First-principles data

compound  symmetry  method  result
ScZr4N5  No. 87  r2SCAN  CIELAB lightness 96; redness (a*) -8; b* coordinate in CIELAB colour space 23; CIELAB chroma C* 24
KAg2InF6  No. 14  r2SCAN  volume per atom 16 Å³/atom
Na3In(PO4)2  P21/c  r2SCAN  electron DOS mass mde 0.52 m_e; effective DOS Nc (T = 300 K) 9.5e+18 cm^-3; E_CB2 − E_CB1 0.38 eV; mh* 6.3 m_e; hole DOS effective mass 7.2 m_e; effective DOS Nv (T = 300 K) 4.8e+20 cm^-3
LaYMo2C3  No. 8  r2SCAN  interband part of Im ε(ω) at a photon energy of 0.5 eV 44; interband part of Im ε(ω) at a photon energy of 0.75 eV 32; interband part of Im ε(ω) at a photon energy of 1 eV 20; interband part of Im ε(ω) at a photon energy of 1.25 eV 17; interband part of Im ε(ω) at a photon energy of 1.5 eV 15; interband part of Im ε(ω) at a photon energy of 2 eV 13
C22H17P  P21  r2SCAN+SOC  spin splitting of the valence band 0.00 meV; energy separation of the spin-split conduction bands 0.00 meV
BiTe2  No. 12  r2SCAN+rVV10  hole DOS effective mass 0.41 m_e; effective DOS Nv (T = 300 K) 6.6e+18 cm^-3; E(VB) − E(VB−1) 0.15 eV
ordered Hf0.75Zr0.25O2  No. 121  GW (G0W0 from r2SCAN)  calculated Eg (direct) 6.66 eV; spectral weight of the quasiparticle peak at the VBM 0.78; renormalisation factor Z at the conduction-band minimum 0.82; bandgap calculated with spin–orbit coupling (SOC) 6.63 eV; calculated Eg^dir (with SOC) 6.67 eV
La6MgRu2  C2/m  r2SCAN  magnitude of the Ru quadrupole coupling constant 225 MHz; maximum ruthenium nuclear quadrupole resonance (NQR) frequency 67.5 MHz
Hf2CoAl8  No. 123  r2SCAN  volume per atom 16 Å³/atom
Ca2RuNbO6  No. 11  r2SCAN  μ0M 0.099 T; spin polarization ratio at the Fermi level -100 %
Ti6Sn2P  P-62m  r2SCAN  g(EF) 0.66 per eV per atom
La2Pd2Si3  No. 63  r2SCAN  real part ε1 of the complex permittivity for 633 nm light 6.1; ε2 at 633 nm 18